Compound & Symmetry & Functional & Remark & Result \\
\hline
MnCo$_{3}$Pt$_{2}$Ni$_{2}$ & P$\bar{4}$m2 & PBEsol+SOC & - & calculated bandgap 0.00 eV \\
ordered ZrVSi$_{0.5}$Ge$_{0.5}$ & I4mm & PET-OMat-S (machine-learned potential) & without LO-TO splitting & highest-frequency Γ mode without LO–TO splitting 354 cm-1 \\